Simulation summary

Formula  Space group  System  Functional  Remark  Surface energy [J/m2]
hafnium tritelluride  P2_1/m  (001)-oriented surface  vdW-DF-cx  -  0.22
Co16Si15Bi  Fm-3m  (311)-oriented surface  DFT (r2SCAN)  perhaps lowered by a distortion  0.83